PBE0-D3(BJ)/SMD//B3LYP-D4 gives the reaction Si(SiH₃)F₂-SiH₃ + HF₂⁻ (Si-Si cleavage, aqueous, Si cluster model) (plus 3 explicit H2O, etchant conc. 1 M, proceeding associatively on a path other than the lowest found) (remark: this method missed its lab check; the vibrations don't confirm a saddle) a largest free energy barrier at 25 °C measured from the reactants or any preceding minimum of 69.5 kJ mol⁻¹. ωB97M-V/C-PCM//B3LYP-D4 predicts that the aqueous oxidation of the Si-H bond of Si(OSiH3)(SiH3)2-H (a cluster model of silicon's native oxide) by peracetic acid (explicit solvation by 3 extra waters, 1 molar etchant, oxidation in more than one elementary step) (remark: this method missed its lab check) has a largest free energy barrier at 25 °C measured from the reactants or any preceding minimum of 118.5 kJ mol⁻¹ and a log₁₀(k_TST/s⁻¹) per bond (25 °C, [etchant] = 1 M) of -8.0.